Computed values

GGA-PBEsol run on Ru migration along the N-terminated Rh(111)/TiN(111) coincidence interface, 16:13 coincidence cell, rotation angle 13.9°, TiN strained by -0.4% and -0.4% (remark: the same calculation in r2SCAN missed its lab check; an idealized interface) finished: substitutional Ru energy relative to the most stable Ru site there = 0.00 eV, substitutional ruthenium–rhodium vacancy pair energy relative to the most stable ruthenium state there = 0.68 eV